DFT results

Q: What does ωB97M-V//ωB97X-D3(BJ) give for the gas-phase dissociation ZrCl3(OEt)⁻ → ZrCl2(OEt)⁻ + Cl (remark: not checked against measurements)?
A: The E_diss at 0 K is 5.07 eV.

Q: What does ωB97M-V//ωB97X-D3(BJ) give for the gas-phase dissociation ZrCpMe2⁺ → ZrCpMe + CH3⁺ (remark: not checked against measurements)?
A: The E_diss at 0 K is 6.86 eV.